Simulation summary

AlN(10-10), with one F on each top Al and one H on each top N, N atom (bonded to 2 C and Hf; one of 3 alike) of intact adsorbed Hf(NMe2)4, adsorbate coverage of 1.08 per nm²; r²SCAN ΔSCF on r²SCAN+rVV10 geometries (remark: not checked against measurements); N 1s core-level shift with respect to N bound to 2 C and Hf in gas-phase Hf(NMe2)4 0.63 eV; initial-state (IS) shift of the N 1s core-electron binding energy from that of N attached to 2 C and Hf in gaseous Hf[N(CH₃)₂]₄ 1.44 eV; ΔBE_final-state(N 1s) vs. N bonded to 2 C and Hf in Hf(NMe2)4(g) -0.81 eV
the gas-phase addition MoO2Br2 + HBr → MoO(OH)Br3; PBE0-D3(BJ)//ωB97X-D3(BJ) (remark: not checked against measurements; part of the path wasn't followed, so the barrier may be higher); activation enthalpy ΔH‡ at 298 K for the singlet pathway from isolated reactants 43.3 kJ mol⁻¹
single oxygen vacancy with an added NH unit near the amorphous SiO$_{2}$/amorphous InGaZnO$_{4}$ heterointerface, 2.2 Å from interface 1 on the amorphous InGaZnO$_{4}$ side; HISS (remark: one site in one model; not checked against measurements); binding energy with respect to a gas-phase NH radical, positive when bound, with charge q = +1 before and after 3.64 eV; binding energy with respect to a gas-phase NH radical, positive when bound, with charge q = 0 before and after 4.77 eV; E$_{b}$(NH) (free-radical reference, E$_{F}$ = E$_{CBM}$ of a-InGaZnO$_{4}$, positive if bound) 4.77 eV
α-cristobalite SiO2(101) with 4.9 single silanols per nm², band of the antisymmetric C-H stretch of CH3 bonded to N (the higher in wavenumber of 2 such; 6 modes per cell) at the reacting site after the step Zr-O-H* + Hf(NMe2)4 → Zr-O-Hf(NMe2)3* + HNMe2 (earlier: ZrCl4 binds at O-H and loses Cl as HCl, then H2O replaces the grafted group's Cl with OH, releasing HCl (three times)), 1.6 nm² cell; r²SCAN+rVV10 (remark: such values missed their lab check in r2SCAN+rVV10; the product may have lower forms); intensity-weighted band centre (harmonic) 3060 cm-1; anharmonic wavenumber ν̃_anh (Morse approximation) 2926 cm-1; harmonic wavenumber after deuteration (H → D) 2264 cm-1
reaction of the F⁻ anion with Si(GeH$_{3}$)$_{3}$–OH (model compound for SiGe) that cleaves the Si–O linkage in water, microsolvated by 3 extra waters, 1 mol/L etchant, associative route; PBE0-D3(BJ)/SMD//B3LYP-D4 (remark: this method missed its lab check); Gibbs energy of activation at 25 °C taken as the largest increase from the reactants or any preceding minimum 88.2 kJ mol⁻¹; log10 of the Eyring rate constant per bond (s⁻¹) at 25 °C and 1 M etchant -2.7
gallium(III) nitride, B substituting for Ga neighboring S substituting for N (B$_{\mathrm{Ga}}$–S$_{\mathrm{N}}$), charge +1, atom: N with 1 B at 1.59 Å and 3 Ga at 1.99 to 2.03 Å, 1.6 Å from the defect; PBEsol ΔSCF on r²SCAN geometries (remark: such values missed their lab check); binding-energy shift of the N 1s photoemission peak from its position in the defect-free material 0.70 eV
the reaction Si2H6* → SiH3SiH2* + H* on Si-terminated IrSi(011) (axes b < a < c) precovered with 7.6 Si per nm², 1.57 nm² cell; optB88-vdW//rev-vdW-DF2 (remark: the same calculation in rev-vdW-DF2 missed its lab check on clean surfaces' barriers); intrinsic activation energy of the surface step, from the adsorbed reactant 0.21 eV; reverse barrier height, E$_{b}$,rev, from products at infinite separation on the surface 1.24 eV; apparent activation barrier, referenced to the gas-phase reactant -0.30 eV
cubic Y2O3 (Ia-3), Ca on Y's site next to Si on Y's site, charge -1, spin 1/2, on the Y site with 6 O at a mean 2.28 Å and the Y site with 6 O at a mean 2.28 Å, about C1 symmetry, nucleus: O with 4 Y at 2.21 to 2.30 Å, 4.18 Å from the atom with the most spin; DFT-HSE06 (remark: this charge is never the stable one; the sign means little, as η is near 1); quadrupolar coupling constant χ of oxygen-17 0.81 MHz; electric field gradient asymmetry parameter 0.96